Within r2SCAN, a hydrogen interstitial (H_i) in zinc-blende gallium phosphide (M_tot = 0 μ_B at q = +1, M_tot = 1 μ_B at q = 0, metastable state at q = 0) (remark: one charge is never the lowest (negative U); this method missed its lab check) is found to have a transition level above valence band (+1/0) of 1.39 eV and a transition level below conduction band (+1/0) of 0.45 eV.